Simulation summary

| crystal | symmetry | system | functional | vacuum work function [eV] |
|---|---|---|---|---|
| Ni$_{2}$PdP | Cmcm, no. 63 | (001)-oriented surface, 9.7 Å film | MVS | 4.26 |